BaRhPtIn2 [P4/nmm], (100) surface, 9.3 Å film by r²SCAN+SOC -> calculated electronic band gap 0.0 eV
TiCuGeSi [P4/nmm], (100) surface plane, 10.8 Å thick film by DFT-PBEsol -> γ_surf 2.1 J m⁻²
AgInGeO4 [I-4] by DFT (LDA) -> calculated maximum gap around the Fermi energy 0.457 eV, calculated highest occupied to lowest unoccupied eigenvalue gap 0.457 eV
ScAlO3 [Pm-3m] by DFT-HSE06 -> calculated electronic band gap 2.9 eV